Computed values

LaP₇ (P2₁/c, no. 14), free carriers (electrons) / r2SCAN with spin–orbit coupling (remark: The undoped crystal's own electrons and holes change the coefficient by 10 μV/K or more up to 10¹⁸ per cm³ at 900 K, and the second set's often at heavier doping and lower temperature too. Those values hang on the gap, and on giving electrons and holes the same relaxation time. r2SCAN usually makes a gap too narrow. HSE06 gives these bands a gap of 1.43 eV) / absolute Seebeck coefficient S(T = 900 K) at doping level N = 1e+18 cm⁻³ -526 uV/K / absolute Seebeck coefficient S(T = 900 K) at doping level N = 1e+19 cm⁻³ -480 uV/K / absolute Seebeck coefficient S(T = 900 K) at doping level N = 1e+20 cm⁻³ -287 uV/K / absolute Seebeck coefficient S(T = 900 K) at doping level N = 1e+21 cm⁻³ -106 uV/K
rock-salt TiC, free carriers (electrons) / HSE06 with spin–orbit coupling / absolute Seebeck coefficient S(T = 900 K) at doping level N = 1e+18 cm⁻³ -9 uV/K / absolute Seebeck coefficient S(T = 900 K) at doping level N = 1e+19 cm⁻³ -9 uV/K / absolute Seebeck coefficient S(T = 900 K) at doping level N = 1e+20 cm⁻³ -9 uV/K / absolute Seebeck coefficient S(T = 900 K) at doping level N = 1e+21 cm⁻³ -10 uV/K
Ge₂SeS₃ (Cm, no. 8), valence-band holes / r2SCAN with spin–orbit coupling / absolute Seebeck coefficient S(T = 900 K) at doping level N = 1e+18 cm⁻³ 778 uV/K / absolute Seebeck coefficient S(T = 900 K) at doping level N = 1e+19 cm⁻³ 580 uV/K / absolute Seebeck coefficient S(T = 900 K) at doping level N = 1e+20 cm⁻³ 382 uV/K / absolute Seebeck coefficient S(T = 900 K) at doping level N = 1e+21 cm⁻³ 185 uV/K
InTaO₄ (Cmmm, no. 65), valence-band holes / HSE06 with spin–orbit coupling / absolute Seebeck coefficient S(T = 900 K) at doping level N = 1e+18 cm⁻³ 788 uV/K / absolute Seebeck coefficient S(T = 900 K) at doping level N = 1e+19 cm⁻³ 590 uV/K / absolute Seebeck coefficient S(T = 900 K) at doping level N = 1e+20 cm⁻³ 395 uV/K / absolute Seebeck coefficient S(T = 900 K) at doping level N = 1e+21 cm⁻³ 227 uV/K